{"formula": "BaGaGeSb3", "sg": "P21/m", "xc": "PET-OMat-S (machine-learned potential)", "modulus of rigidity (Hill average) [GPa]": 13.69, "Hill Young's modulus EH [GPa]": 35.29, "max. Γ phonon freq. (computed cell) [cm^-1]": 180.8, "isotropic Poisson ratio (VRH)": 0.289, "isotropic aggregate VP [km s⁻¹]": 2.867, "S-wave velocity of the polycrystalline material [km s⁻¹]": 1.562}
{"formula": "HfTi3W4As8", "sg": "Cm", "xc": "PET-OMAD-S (machine-learned potential)", "modulus of rigidity (Hill average) [GPa]": 83.52, "Hill Young's modulus EH [GPa]": 210.7, "max. Γ phonon freq. (computed cell) [cm^-1]": 318.9, "enthalpy of mixing ΔH_mix from the Pmc21 end members TiWAs2 and HfWAs2 [meV atom⁻¹]": 6.702, "isotropic Poisson ratio (VRH)": 0.261, "isotropic aggregate VP [km s⁻¹]": 5.004}
{"formula": "Ta5Nb", "sg": "R-3m", "xc": "MACE-MPA-0 (machine-learned potential)", "modulus of rigidity (Hill average) [GPa]": 66.42, "Hill Young's modulus EH [GPa]": 181.1, "max. Γ phonon freq. (computed cell) [cm^-1]": 210.9, "alloy formation energy referenced to the Fd-3m phases of niobium and tantalum [meV atom⁻¹]": -5.498, "isotropic Poisson ratio (VRH)": 0.363, "isotropic aggregate VP [km s⁻¹]": 4.583}
{"formula": "Ga5Al3Se7S", "sg": "P3m1", "xc": "PET-OMat-S+D3(BJ) (machine-learned potential)", "modulus of rigidity (Hill average) [GPa]": 19.08, "Hill Young's modulus EH [GPa]": 47.39, "C11 [GPa]": 97.41, "C12 [GPa]": 24.74, "C13 [GPa]": 7.95, "C33 [GPa]": 36.36}